{"formula": "oxygen vacancy near the a-La2O3/a-SiO2 interface", "case": "in a-La2O3 3.1 Å from interface 1, at a site bound to 4 La, Fermi energy at the a-La2O3 valence-band edge, against the isolated O2 molecule", "xc": "HISS", "remark": "one site in one model; not converged with the cell's size; not checked against measurements", "formation energy, charge state -2 [eV]": 16.46}
{"formula": "Si_Ga near the a-Al2O3/a-InGaZnO4 interface", "case": "0.3 Å into the amorphous InGaZnO4 from interface 2, at a site bonded to 5 O, Fermi level at the VBM of amorphous InGaZnO4, against Si and α-Ga", "xc": "HSE06", "remark": "one site in one model; a hybrid's energy for a metal is a doubtful reference; not checked against measurements", "formation energy, charge state +1 [eV]": -4.79}
{"formula": "SiH2CH3 adsorbed on Si-terminated tetragonal MoSi2(112) precovered with 1.8 C6H6 per nm²", "case": "1.65 nm² cell", "xc": "rev-vdW-DF2", "remark": "this method missed its lab check on clean surfaces", "ΔEf (vs. CH4(g), SiH4(g), H2(g)) [eV]": -0.46}
{"formula": "near-interface V_Ga at Al2O3/In0.5Ga0.5As(110)", "case": "9.1 Å into the In0.5Ga0.5As from interface 2, the lower (110) face of In0.5Ga0.5As against Al2O3, at a site bonded to 4 As, Fermi level at the VBM of In0.5Ga0.5As, against α-Ga", "xc": "HISS", "remark": "one site in one model; the defect moves or rebonds away from this site; a hybrid's energy for a metal is a doubtful reference; not checked against measurements", "formation energy, charge state +3 [eV]": 3.10, "formation energy, charge state +2 [eV]": 3.38, "formation energy, charge state +1 [eV]": 3.01, "formation energy, charge state 0 [eV]": 4.04}
{"formula": "CoCl adsorbed on Co/Si-terminated CoSi(100) precovered with 5.1 I per nm²", "case": "1.17 nm² cell", "xc": "rev-vdW-DF2", "remark": "this method missed its lab check on clean surfaces; the search may have missed a lower arrangement of the layer", "E_form (ref. Co(s), HCl(g), H2(g)) [eV]": -0.40, "adsorption energy relative to that on the clean surface (positive = destabilized) [eV]": 0.44}
{"formula": "Al vacancy in the near-interface region of SiO2 on polar-face Al0.25Ga0.75N", "case": "5.9 Å into the Al0.25Ga0.75N from interface 1, the metal face, (0001), of Al0.25Ga0.75N against SiO2, at a site bonded to 4 N, Fermi level at the VBM of Al0.25Ga0.75N, against fcc Al", "xc": "r2SCAN", "remark": "one site in one model; the defect moves or rebonds away from this site; not converged with the cell's size; an unsure charge correction; not checked against measurements", "formation energy, charge state +3 [eV]": 8.30}
{"formula": "O vacancy holding one H in amorphous In-Si oxide (In:Si = 14:1)", "case": "mean over 3 sites with 3 In around the site, Fermi level at the conduction band minimum, against ½O2 and ½H2", "xc": "HSE06", "remark": "a learned potential made the glass; not checked against measurements; some of its traps are shallow in r2SCAN, and may ionise in a larger cell; at some sites another trap is over 1 eV lower", "formation energy of the defect in the -1 charge state [eV]": 4.24}
{"formula": "AlCl4 adsorbed on Al/Ru-terminated RuAl(110)", "xc": "rev-vdW-DF2", "remark": "this method missed its lab check; some starts fell apart, so it may be short-lived", "E_form (ref. Al(s), HCl(g), H2(g)) [eV]": -6.16}